Calculated properties

[a search for hops corrected in HSE06 (with a learned potential, which alone relaxed some or all structures)] Na6 O1 Te2 (space group #164), ion: Na, by: vacancy, directions: 1: HSE06 hybrid-functional diffusion barrier of sodium vacancies along the easiest route = 0.10 eV